When Hg2SSe [No. 156] ((0001) biaxial strain, ε = -3%) is calculated with WC, the cell volume per atom is 27.1 A^3/atom. When Ga3AlN4 [No. 166] is calculated with GFN1-xTB (tight binding), the cell volume per atom is 10.9 A^3/atom.